{"compound": "ZnGaON", "space_group": "No. 29", "system": "(010) slab, ZnO-terminated, with GaN beneath", "method": "r²SCAN", "surface energy [J/m2]": 1.09}
{"compound": "dibarium trisilicate (Ba2Si3O8)", "space_group": "No. 14", "system": "(102) slab, Ba-terminated, with O and O beneath, from the bulk band edges", "method": "HSE06", "electron affinity [eV]": -1.21}
{"compound": "Tl2HfSe3", "space_group": "No. 11", "system": "V_Se defect, site 2e at 0.13 0.25 0.69", "method": "r2SCAN+rVV10 with HSE06 band edges", "remark": "further charges may be stable", "transition level above valence band (+2/+1) [eV]": 0.45, "transition level below conduction band (+2/+1) [eV]": 0.57}
{"compound": "calcium fluoride (CaF2)", "space_group": "No. 225", "system": "La_Ca–La_Ca center", "method": "PBE0", "transition level above valence band (+2/+1) [eV]": 8.05, "transition level above valence band (+1/0) [eV]": 8.38}
{"compound": "Sr2Bi2O2Se3", "space_group": "No. 12", "system": "Eu_Bi defect", "method": "r2SCAN with HSE06 band edges", "transition level above valence band (0/-1) [eV]": 0.78, "transition level below conduction band (0/-1) [eV]": 0.91}
{"compound": "Cu2CdSiSe2S2", "space_group": "No. 5", "system": "Mg_Cu defect", "method": "r2SCAN with HSE06 band edges", "transition level above valence band (+1/0) [eV]": 1.84, "transition level below conduction band (+1/0) [eV]": 0.02}
{"compound": "GeIrSe", "space_group": "No. 4", "system": "As_Se defect, site 2a at 0.15 0.75 0.62, in the growth that favours it most", "method": "r2SCAN with HSE06 band edges", "formation energy with Fermi level in mid gap [eV]": 0.59}
{"compound": "CrTiTaO6", "space_group": "P42nm", "system": "(100) surface, ending in 3 O over CrTiTa, from the bulk band edges", "method": "HSE06", "ionization energy [eV]": 8.52}
{"compound": "Sr4SeS3", "space_group": "No. 12", "system": "La_Sr defect, site 4i at 0.13 0 0.38, in the growth that favours it most", "method": "r2SCAN+rVV10 with HSE06 band edges", "formation energy with Fermi level in mid gap [eV]": -0.90}
{"compound": "BiGa2S4", "space_group": "No. 126", "system": "O_S defect", "method": "HSE06", "transition level above valence band (+2/0) [eV]": 0.36, "transition level below conduction band (+2/0) [eV]": 2.94}
{"compound": "monoclinic zirconium dioxide", "system": "In interstitial migration, q = +1", "method": "RPA+ on r2SCAN's orbitals", "remark": "this method missed its lab check", "migration barrier (within the (1 0 0) plane) [eV]": 2.15}
{"compound": "strontium orthostannate (Sr2SnO4)", "space_group": "No. 64", "system": "V_Sn (q = 0) defect, Sn-rich", "method": "r²SCAN", "unrelaxed formation energy [eV]": 12.09, "change of net moment [μB]": 2}
{"compound": "iron tetrapolyvanadate (Fe2V4O13)", "space_group": "No. 14", "system": "v_O (q = 0) defect, site 4e at 0.14 0.14 0.41, O-rich", "method": "r2SCAN+U", "formation energy [eV]": 3.07}
{"compound": "Ba5P2O2", "space_group": "No. 46", "system": "V_P defect, in the growth that favours it most", "method": "r2SCAN+rVV10 with HSE06 band edges", "remark": "further charges may be stable", "formation energy with Fermi level at valence band top (charge +2) [eV]": -2.29, "formation energy with Fermi level at valence band top (charge +1) [eV]": -1.33, "formation energy with Fermi level at valence band top (charge 0) [eV]": 0.19, "formation energy with Fermi level at valence band top (charge -1) [eV]": 2.13}
{"compound": "Sc3In", "space_group": "Pm-3m", "system": "(100) surface, ending in 2 Sc over ScIn", "method": "r²SCAN", "work function [eV]": 3.63}
{"compound": "Ga4SbAs3", "space_group": "No. 215", "system": "V_Sb defect, in the growth that favours it most", "method": "r2SCAN+rVV10 with HSE06 band edges", "remark": "further charges may be stable", "formation energy with Fermi level at valence band top (charge +3) [eV]": 2.98, "formation energy with Fermi level at valence band top (charge +2) [eV]": 2.83, "formation energy with Fermi level at valence band top (charge +1) [eV]": 2.25, "formation energy with Fermi level at valence band top (charge 0) [eV]": 2.67, "formation energy with Fermi level at valence band top (charge -1) [eV]": 2.98, "formation energy with Fermi level at valence band top (charge -2) [eV]": 4.29}